Calculated properties

## gas-phase reaction WO2Br → WO2 + Br
ωB97M(2)//PBE0-D3(BJ) results
remark: not checked against measurements
reaction enthalpy at 298 K: 406.5 kJ mol⁻¹